We ran HSE06+D3 on a 2D sheet of AsS₂ in C2, No. 5 (1 layer) and found that its mean electron mass is 0.92 electron masses.

When Ba4Zn4P2BiSbO2 in P1 is calculated with GGA-PBEsol (remark: doubtful: it relaxed to a cell whose proportions differ from the given one's by over 8%), the mean electron mass is 0.20 electron masses.

When Ra₂PbTeO₆ in Fm-3m, No. 225 is calculated with HISS, the mean electron mass is 0.37 electron masses.

When a 2D sheet of CrPS₃Te in C2/m, No. 12 (2 layers) is calculated with HISS, the mean electron mass is 0.37 electron masses.